Calculated properties

DFT (r2SCAN) predicts that a disordered solid solution of Co2Mn0.25Hf0.75Sn (Fm-3m) has an avg. NN spacing (Co–Mn) of 2.64 Å and an avg. NN spacing (Co–Hf) of 2.68 Å.
DFT (r2SCAN) predicts that the (103) facet of gamma-SrRh2As2 (outermost layer Rh, subsurface As) has a vacuum work function of 3.90 eV.
DFT (r2SCAN) predicts that the (10-10) surface of Ba3Sc2WO9 (P-3m1) (ending in half a plane of O over BaSc, from the bulk band edges) has an electron affinity (EA) of 3.40 eV.
RPA+ on r2SCAN's orbitals gives interstitial Fe diffusion in 3C-carborundum (charge state 0, unpaired electrons: 2) (remark: this method missed its lab check) a 3D migration barrier of 2.88 eV.